{"compound": "ordered Na0.8K0.2I", "space_group": "R-3m, rhombohedral", "method": "SevenNet-0 (machine-learned potential)", "second-order elastic constant C44 [GPa]": 8.82, "Poisson's ratio (Voigt–Reuss–Hill average)": 0.286, "longitudinal acoustic velocity (polycrystalline average) [km s⁻¹]": 2.645, "transverse sound velocity vt of the polycrystalline aggregate [km s⁻¹]": 1.447, "Debye temperature ΘD from the average sound velocity [K]": 144.4}
{"compound": "La3YIn4", "space_group": "P4/mmm", "method": "OFR2", "remark": "doubtful: it includes the strain energy of another functional's geometry", "ΔHf [eV per atom]": -0.59}
{"compound": "fcc argon", "method": "DFT-LDA", "remark": "doubtful", "directionally averaged hole effective mass (harmonic mean) [m_e]": 3.371}
{"compound": "ordered Si0.5Sn0.5", "space_group": "P63mc, hexagonal", "system": "+3% biaxial strain in the (0001) plane", "method": "DFT (r2SCAN)", "remark": "without LO-TO splitting", "ω_max(Γ) [cm-1]": 336}
{"compound": "Ag1 Cr1 Pd2", "space_group": "P4/mmm, tetragonal", "system": "at 8 GPa", "method": "DFT (PBEsol)", "cell volume per atom [Å^3/atom]": 14.1}
{"compound": "Fe1 Mn1 Sn1 V1", "space_group": "F-43m, cubic", "method": "MS-PBEl", "cell volume per atom [Å^3/atom]": 13.0}
{"compound": "TaIr3Al2", "space_group": "P4/mmm", "system": "at 5 GPa", "method": "r2SCAN+rVV10", "computed bandgap [eV]": 0.00}
{"compound": "Hf2 In1 N1", "space_group": "R-3m, rhombohedral", "system": "-1% uniaxial strain along [11-20]", "method": "MS1", "DOS near EF (about ±0.2 eV) [states/eV per atom]": 0.342}
{"compound": "Ga5 Ir2", "space_group": "C2/c, monoclinic", "system": "-3% uniaxial strain along [010], other dimensions held", "method": "HSE03", "computed bandgap [eV]": 0.00}
{"compound": "Al6 As1 In2 P1 Sb6", "space_group": "Cm, monoclinic", "system": "-3% biaxial strain in the (001) plane", "method": "hybrid DFT (HSE06)", "a [angstrom]": 14.52, "b-axis lattice constant [angstrom]": 8.367, "c-axis lattice parameter [angstrom]": 8.682, "ρ [g cm⁻³]": 4.657, "avg. NN distance rNN [angstrom]": 2.535, "shortest bond length from Al to its first coordination sphere [angstrom]": 2.407}
{"compound": "Au1 Cu2 Sc4 Zn1", "space_group": "R-3m, rhombohedral", "method": "PET-MAD-S 1.6 (machine-learned potential)", "minimum optical phonon frequency ω_min at the Γ point (imaginary modes negative) [cm-1]": 55.26}
{"compound": "half-Heusler YNiSb", "method": "hybrid DFT (HSE06)", "computed minimum vertical band gap [eV]": 1.532}
{"compound": "Hf1 Mg1 N2", "space_group": "P3m1, trigonal", "method": "hybrid DFT (HSE06)", "computed minimum vertical band gap [eV]": 4.439, "arithmetic mean of the Voigt and Reuss shear moduli [GPa]": 76.61, "VRH-averaged elastic modulus E [GPa]": 201.9, "second-order elastic constant C11 [GPa]": 362.5, "second-order elastic constant C12 [GPa]": 130.6, "second-order elastic constant C13 [GPa]": 74.69}
{"compound": "Nb1 S1 Se5 Sn2", "space_group": "P3m1, trigonal", "system": "at 3 GPa", "method": "HSE06+D3(BJ)", "computed bandgap [eV]": 0.00}
{"compound": "Ca1 Pb3", "space_group": "Pm-3m, cubic", "system": "-2% biaxial strain in the (001) plane", "method": "PET-OMat-S (machine-learned potential)", "ΔE vs. the undeformed cell [meV/atom]": 1.821, "mean in-plane stress σ∥ (positive = tensile) [GPa]": -0.556}
{"compound": "Cu1 Fe1 Nb3", "space_group": "Fmmm, orthorhombic", "system": "-0.75% biaxial strain in the (001) plane", "method": "DFT (PBEsol)", "DOS near EF (about ±0.2 eV) [states/eV per atom]": 1.162, "ΔE vs. the undeformed cell [meV/atom]": 0.801, "mean in-plane stress σ∥ (positive = tensile) [GPa]": -1.033}
{"compound": "Al2 F5 O1 W1", "space_group": "I4mm, tetragonal", "method": "PET-OMat-S (machine-learned potential)", "cell volume per atom [Å^3/atom]": 19.4}
{"compound": "Hf4 Mn1 Ta4 Ti7", "space_group": "P-43m, cubic", "method": "hybrid DFT (HSE06)", "computed bandgap [eV]": 0.00}
{"compound": "La4Ti3O12", "space_group": "R-3", "system": "-0.8% biaxial strain in the (0001) plane", "method": "DFT (r2SCAN)", "ΔE vs. the undeformed cell [meV/atom]": 1.920, "mean in-plane stress σ∥ (positive = tensile) [GPa]": -2.856}
{"compound": "Cl6 I1 N1", "space_group": "P-421m, tetragonal", "method": "M08-SO", "computed bandgap [eV]": 5.49}
{"compound": "Cs2 H1 K1 O8 Te2", "space_group": "C2/m, monoclinic", "method": "DD-r2SCANH+SOC", "computed bandgap [eV]": 7.36}
{"compound": "Ge2 Hf2 P1 Ti1 Zr3", "space_group": "Amm2, orthorhombic", "system": "Amm2 order with 33% unlike pairs", "method": "DFT (PBEsol)", "cell volume per atom [Å^3/atom]": 18.2}
{"compound": "Al2 B6 N5 P3", "space_group": "P3m1, trigonal", "system": "+1% uniaxial strain along [1-100]", "method": "DFT (r2SCAN)", "a [angstrom]": 2.972, "c-axis lattice parameter [angstrom]": 19.70, "ρ [g cm⁻³]": 3.127, "avg. NN distance rNN [angstrom]": 1.708, "shortest bond length from B to its first coordination sphere [angstrom]": 1.553, "first-shell B bond distance (max.) [angstrom]": 1.965}
{"compound": "Li1 Rh1 Se2", "space_group": "P-3m1, trigonal", "system": "at 4 GPa", "method": "vdW-DF-cx", "B0 [GPa]": 88}